{"compound": "aqueous-phase redox equilibrium [Sn(C6H5O7)(OH)2(H2O)]⁻ + 2 e⁻ + 2 H⁺ ⇌ [Sn(C6H5O7)(H2O)]⁻ + 2 H2O", "system": "ligand, in any protonation state: citrate", "method": "PBE0-D3(BJ)/SMD//B3LYP-D4 with no outer waters", "remark": "the same calculation in ωB97M-V/SMD missed its lab check; the method's mean absolute error on like measurements is 0.38 V", "standard half-cell reduction potential versus SHE [V]": 0.32}